DFT results

Q: What does transition-state theory on optB88-vdW//r2SCAN+rVV10 (no better than guessing on published processes) give for the initial uptake of RuO4 after the inhibitor iodoethane (100 Pa; a layer with a one-molecule gap in each cell wherever it stays) on bare Ru(0001) vs. methylated a-SiO2 as a SiOCH model (2.8 nm⁻² Si-CH3, 1.4 nm⁻² OH) (precursor at 10 Pa) (remark: r2SCAN+rVV10 missed its lab check on sticking probabilities; first steps on ideal surfaces, not a film's selectivity; one patch of a glass that a learned potential made; the slab may have a lower form; this approach missed its lab check on selectivity; uptake on Ru(0001) may be too high; uptake on SiOCH may be too low)?
A: The log10[uptake rate on Ru(0001) / uptake rate on SiOCH] at 150 °C is 12.0, the log10[uptake rate on Ru(0001) / uptake rate on SiOCH] at 250 °C is 10.5 and the log10[uptake rate on Ru(0001) / uptake rate on SiOCH] at 350 °C is 9.5.